Simulation summary

orthorhombic Pt₂GeSi in Pmn2₁
functional: optB88-vdW
remark: doubtful: it includes the strain energy of another functional's geometry
heat of formation: -0.5 eV atom⁻¹

CdZnAl4O8 in C2/m
functional: RPBE
remark: doubtful: it includes the strain energy of another functional's geometry
heat of formation: -2.1 eV atom⁻¹

orthorhombic Ge₂NI in Pmn2₁
functional: LDA
remark: doubtful: it includes the strain energy of another functional's geometry
heat of formation: 0.0 eV atom⁻¹

orthorhombic Cu₅Ni₃Co₄ in Pmm2
functional: r²SCAN
remark: doubtful: it includes the strain energy of another functional's geometry
heat of formation: 0.1 eV atom⁻¹

rhombohedral Sn₂SeS₃ in R-3m
functional: GGA-PBE
heat of formation: -0.4 eV atom⁻¹

orthorhombic ZnMg₂O₃ in Immm
functional: r²SCAN
heat of formation: -2.5 eV atom⁻¹

rhombohedral SiGe in R-3m
functional: GGA-PBE
heat of formation: 0.0 eV atom⁻¹

monoclinic SnPb₃O₄ in Pm, free-standing 2D crystal, 1 monolayer
functional: PBE+D3(BJ)
heat of formation: -1.1 eV atom⁻¹

monoclinic Bi₂Y₂Se₃Te₃ in Cm
functional: MACE-MPA-0+D3(BJ) (machine-learned potential)
heat of formation: -1.0 eV atom⁻¹

Ni6GeSi5 in Pm
functional: GGA-PBE
heat of formation: -0.4 eV atom⁻¹

monoclinic Al₄Ga₂InScO₁₂ in Pm
functional: vdW-DF-cx
remark: doubtful: it includes the strain energy of another functional's geometry
heat of formation: -2.7 eV atom⁻¹

Al2InGa3P6 in Cm
functional: GGA-PBEsol
heat of formation: -0.3 eV atom⁻¹